At the r2SCAN ΔSCF on r2SCAN+rVV10 geometries level, a Si atom (bonded to 3 Ru of the surface) of reacted SiI4 (split into Si (on Ru) and 4 × I (on Ru)) on uncovered (0001) face of ruthenium (0.99 nm⁻² coverage) (remark: not checked against measurements; other products may be lower) shows a core-level Si 2p3/2 binding-energy shift (relative to Si bonded to 4 I in gaseous SiI4, after adding the adsorbate-free surface's work function) of -5.29 eV, an initial-state part of the Si 2p3/2 shift (relative to Si bonded to 4 I in gaseous SiI4, after adding the adsorbate-free surface's work function) of -2.54 eV and a final-state (screening) part of the Si 2p3/2 shift (relative to Si bonded to 4 I in gaseous SiI4, after adding the adsorbate-free surface's work function) of -2.75 eV.
According to r2SCAN ΔSCF on r2SCAN+rVV10 geometries, a Si atom (in C2H8NSi; bonded to 2 H and N, and to O of the surface) of the adsorbed product of the step O-SiH(NMe2)2* → O-SiH2(NMe2)* + MeN=CH2 (earlier: SiH(NMe2)3 binds at O-H and loses NMe2 as HNMe2) on a-SiO2 with OH coverage of 4.1 nm⁻² (0.69 nm⁻² coverage) (remark: not checked against measurements; one small patch, and a learned potential made the glass; the surface is metastable, as it has a lower form; the product may have lower forms) has a core-level Si 2p3/2 binding-energy shift (relative to Si bonded to H and 3 N in gaseous SiH(NMe2)3) of 1.47 eV, an initial-state part of the Si 2p3/2 shift (relative to Si bonded to H and 3 N in gaseous SiH(NMe2)3) of 1.72 eV and a final-state (screening) part of the Si 2p3/2 shift (relative to Si bonded to H and 3 N in gaseous SiH(NMe2)3) of -0.25 eV.
At the PBEsol ΔSCF on r2SCAN+rVV10 geometries level, a Si atom (in C3H10NSi; bonded to N and 3 C) of reacted SiMe3(NHSiMe3) (split into C3H9Si (on Si) and C3H10NSi (on Si)) on clean Si(100)-p(2×2) with buckled dimers (0.85 nm⁻² coverage) (remark: not checked against measurements; other products may be lower) shows a core-level Si 2p3/2 binding-energy shift (relative to Si bonded to N and 3 C in gaseous SiMe3(NHSiMe3)) of -0.54 eV.
At the HSE06 ΔSCF on r2SCAN+rVV10 geometries level, a Si atom (in Cl2HSi; bonded to H and 2 Cl, and to N of the surface) of the adsorbed product of the step N-H* + SiHCl3 → N-SiHCl2* + HCl on NH2/NH-terminated β-Si3N4(0001) with 6.0 NH2 nm⁻² and 6.0 NH nm⁻² (0.67 nm⁻² coverage) (remark: not checked against measurements; the product may have lower forms) shows a core-level Si 2p3/2 binding-energy shift (relative to Si bonded to H and 3 Cl in gaseous SiHCl3) of -2.88 eV.
According to HSE06 ΔSCF on r2SCAN+rVV10 geometries, a Si atom (bonded to H and 3 N) of intact adsorbed SiH(NMe2)3 on bare α-Al2O3(0001) (coverage 0.73 per nm²) (remark: not checked against measurements) has a core-level Si 2p3/2 binding-energy shift (relative to Si bonded to H and 3 N in gaseous SiH(NMe2)3) of 1.86 eV.
According to PBEsol ΔSCF on r2SCAN+rVV10 geometries, a Si atom (in C4H13NSi2; bonded to N and 2 C, and to Ir of the surface; one of 2 alike) of reacted SiMe3(NHSiMe3) (split into C4H13NSi2 (on Ir) and 2 × CH3 (on Ir)) on uncovered (111) face of iridium (0.98 nm⁻² coverage) (remark: not checked against measurements; other products may be lower) has a core-level Si 2p3/2 binding-energy shift (relative to Si bonded to N and 3 C in gaseous SiMe3(NHSiMe3), after adding the adsorbate-free surface's work function) of 0.07 eV.
At the RPBE ΔSCF on r2SCAN+rVV10 geometries level, a Si atom (bonded to 2 N and 2 C) of intact adsorbed SiMe2(NMe2)2 on uncovered (110) face of molybdenum (0.89 nm⁻² coverage) (remark: not checked against measurements; at best metastable, as a reacted form is lower; the hole is probably overscreened in this small cell) shows a core-level Si 2p3/2 binding-energy shift (relative to Si bonded to 2 N and 2 C in gaseous SiMe2(NMe2)2, after adding the adsorbate-free surface's work function) of 0.64 eV.
At the r2SCAN ΔSCF on r2SCAN+rVV10 geometries level, a Si atom (in Cl5Si2; bonded to 3 Cl and Si) of reacted Si2Cl6 (split into Cl5Si2 (on Cu) and Cl (on Cu)) on bare Cu(111) (coverage 1.14 per nm²) (remark: not checked against measurements; other products may be lower) shows a core-level Si 2p3/2 binding-energy shift (relative to Si bonded to 3 Cl and Si in gaseous Si2Cl6, after adding the adsorbate-free surface's work function) of -2.22 eV, an initial-state part of the Si 2p3/2 shift (relative to Si bonded to 3 Cl and Si in gaseous Si2Cl6, after adding the adsorbate-free surface's work function) of -0.07 eV and a final-state (screening) part of the Si 2p3/2 shift (relative to Si bonded to 3 Cl and Si in gaseous Si2Cl6, after adding the adsorbate-free surface's work function) of -2.15 eV.